First-principles data

* water-phase oxidation of Si-H in the SiGe model cluster SiH2(GeH3)-H by peroxyacetic acid with HF, stepwise oxidation mechanism, with 3 additional explicit waters, etchant as a preformed complex at 1 M: LC-ωPBE-D3(BJ)/SMD//B3LYP-D4 (remark: this method missed its lab check) Gibbs energy barrier at 25 °C (largest rise from the reactants or any minimum reached first) 158.2 kJ/mol, log10 of the Eyring rate per bond in s⁻¹ (25 °C, 1 mol/L of preassociated etchant) -14.9
* H2F3⁻ attack on a Si(CH3)(NH2)2-NHSiH3 cluster representing SiCN with Si–N bond rupture in aqueous medium, plus 3 explicit H2O, etchant conc. 1 M, proceeding associatively: r2SCAN-D4/SMD//B3LYP-D4 (remark: this method missed its lab check; probably overstates the barrier, as another protonated group would leave first; ωB97M-V's Si-N barriers are far below those from measured etch rates) Gibbs energy barrier at 25 °C (largest rise from the reactants or any minimum reached first) 38.9 kJ/mol, log10 of the Eyring rate per bond in s⁻¹ (25 °C, 1 mol/L of etchant) 6.0
* In–P bond oxidation in InCl2(H2O)-PH2 (InP cluster model) by aqueous Br2, alternative path (not the lowest found) via multi-step oxidation, 3 extra explicit waters, 1 M etchant: ωB97M-V/C-PCM//B3LYP-D4 (remark: this method missed its lab check; rough, as a constrained structure stands in for a saddle; the metal has fewer neighbors than in many solids, so may react far more easily than its film; the metal may hold too few waters; ωB97M-V's barriers on metals are below measured ones) Gibbs energy barrier at 25 °C (largest rise from the reactants or any minimum reached first) 23.6 kJ/mol
* the aqueous cleavage of the Ge-H bond of GeH2(SiH3)-H (a cluster model of SiGe) by F⁻ with NH4⁺, 3 further explicit waters, etchant at 1 mol/L, its parts already together, direct path with no adduct: DLPNO-CCSD(T)/CBS//B3LYP-D4 plus ωB97M-V/SMD solvation (remark: this method missed its lab check; ωB97M-V's barriers for Ge and SiGe are far above those from measured etch rates) Gibbs energy barrier at 25 °C (largest rise from the reactants or any minimum reached first) 156.8 kJ/mol, log10 of the Eyring rate per bond in s⁻¹ (25 °C, 1 mol/L of preassociated etchant) -14.7